YAl2 [Fd-3m], neutral O interstitial, 48-atom cell by r²SCAN+D3(BJ)-ATM (remark: doubtful: the average over energy may be far from the value at the Fermi level itself, and can even change the other way) => near-Fermi-level density of states (DOS, window half-width ≈ 0.4 eV) 0.429 states/eV per atom
HfTa2NbC4 [I4/mmm], neutral Hf vacancy, 32-atom cell by PBEsol => near-Fermi-level density of states (DOS, window half-width ≈ 0.4 eV) 0.270 states/eV per atom
Ti₂CN [I4₁/amd, tetragonal], boron atom occupying a carbon lattice site (BC), 12.5% B by LDA => near-Fermi-level density of states (DOS, window half-width ≈ 0.4 eV) 0.304 states/eV per atom
WMo3Pt2Ag2 [Pm], Mg substituting for Ag (next to 2 Ag, 6 Mo and 4 Pt), 12.5% Mg by r2SCAN => near-Fermi-level density of states (DOS, window half-width ≈ 0.4 eV) 0.753 states/eV per atom
Ni5AuZn6 [Pmmm], Al substituting for Ni (next to 4 Ni and 8 Zn), 1 in 10 by r2SCAN => near-Fermi-level density of states (DOS, window half-width ≈ 0.4 eV) 0.357 states/eV per atom
ZrMoS₄ [Pmmn, orthorhombic], lutetium atom occupying a zirconium lattice site (LuZr), 1 in 4 by PBEsol => near-Fermi-level density of states (DOS, window half-width ≈ 0.4 eV) 0.571 states/eV per atom
AgCuNiAl [F-43m, cubic], indium atom occupying an aluminum lattice site (InAl), 1 in 8 by PBE => near-Fermi-level density of states (DOS, window half-width ≈ 0.4 eV) 0.414 states/eV per atom
BaFe₂Al₉ [P6/mmm, hexagonal], neutral aluminum vacancy (VAl) (10-fold site), 24-atom cell by PBEsol => near-Fermi-level density of states (DOS, window half-width ≈ 0.4 eV) 0.538 states/eV per atom